Simulation summary

When NaClF (#139) is calculated with SCAN, the electron band mass is 1.08 m₀.

When the strontium zirconium titanium oxide Sr2ZrTiO6 (#14) is calculated with GGA-PBEsol, the electron band mass is 0.71 m₀.

We ran r²SCAN+rVV10 on C18H16S2 (#14) (4.5 GPa) (remark: doubtful) and found that its electron band mass is 2.35 m₀.

When cubic potassium hexabromostannate is calculated with GGA-PBEsol, the electron band mass is 0.28 m₀.

We ran GGA-PBEsol on bismuth tungstate (Bi2WO6) (#12) (biaxially strained by -3% in the (100) plane) and found that its electron band mass is 1.67 m₀.

We ran DFT-LDA on the lanthanum tin lead oxide La4SnPbO10 (#10) (uniaxial [010] strain of +4.5%) and found that its electron band mass is 0.33 m₀.

We ran rVV10 on Rn (#194) and found that its electron band mass is 0.26 m₀.

When SnC2N2S2 (#2) is calculated with HLE16 (remark: doubtful), the electron band mass is 2.02 m₀.

When GaAlLi2K4P4 (#23) is calculated with DFT-LDA, the electron band mass is 0.63 m₀.

We ran GGA-PBEsol on Cs2TeAt6 (#87) (constrained to the Rb2TeAt6 lattice) and found that its electron band mass is 0.33 m₀.

We ran HSE on MgPbP2 (I-42d) (+0.8% uniaxial strain along [001]) and found that its electron band mass is 0.11 m₀.

We ran GGA-PBEsol on Mg4SiGe3P2As6 (#1) and found that its electron band mass is 0.14 m₀.

When the lanthanum cadmium sulfide La2CdS4 (#227) is calculated with r²SCAN, the electron band mass is 0.28 m₀.

We ran r²SCAN+rVV10 on C12H24N2S2 (#2) and found that its electron band mass is 3.46 m₀.

When Al2Au2SeS3 (#5) (constrained to the Ag2Al2SeS3 lattice) is calculated with AK13, the electron band mass is 0.80 m₀.

When AlGa6PSb6 (#44) is calculated with HSE, the electron band mass is 0.06 m₀.

When CsTaO3 (Pm-3m) is calculated with r²SCAN+SOC, the electron band mass is 0.42 m₀.

When ordered K0.25Rb0.75I (#65) is calculated with r²SCAN, the electron band mass is 0.35 m₀.

When the lutetium indium sulfide LuInS3 (#36) is calculated with r²SCAN, the electron band mass is 0.42 m₀.

We ran r²SCAN on BaSe2Te (#113) and found that its electron band mass is 0.70 m₀.

When ZnSiO3 (R3c) is calculated with r²SCAN, the electron band mass is 0.34 m₀.

When the zinc gallium aluminum sulfide ZnGaAlS4 (#82) (ε_biax = +2.4% in the (001) plane, all other strains zero) is calculated with r²SCAN, the electron band mass is 0.26 m₀.

When Pb3CaGe2O8 (#5) (uniaxial [010] strain of +0.5%) is calculated with HSE (remark: doubtful), the electron band mass is 1.21 m₀.

When ZrCaSeO6 (#149) (biaxially strained by +1.6% in the (11-20) plane) is calculated with HSE, the electron band mass is 0.57 m₀.

When Al2NP (R3m) is calculated with AK13, the electron band mass is 0.28 m₀.

When benzene I (C6H6) (ε_biax = +2.25% in the (010) plane, all other strains zero) is calculated with rVV10 (remark: doubtful: the cell isn't fully relaxed), the electron band mass is 1.80 m₀.

We ran vdW-DF-C09 on FeN3O3Br (#186) (1 GPa) (remark: doubtful) and found that its electron band mass is 5.86 m₀.

When CO2 (P42/mnm) is calculated with revTPSS, the electron band mass is 0.73 m₀.

When Sb2SeO6 (#68) is calculated with WC, the electron band mass is 0.53 m₀.

We ran r²SCAN on the sodium strontium iron nitride NaSr2Fe2N3 (#15) (uniaxial [100] strain of -1.5%) and found that its electron band mass is 1.45 m₀.

We ran GGA-PBEsol on the barium scandium silver selenide BaScAgSe3 (#11) and found that its electron band mass is 0.49 m₀.

We ran TASK on 3R-tungsten disulfide (applied [1-100]–[11-20] shear of +3%) (remark: doubtful) and found that its electron band mass is 0.61 m₀.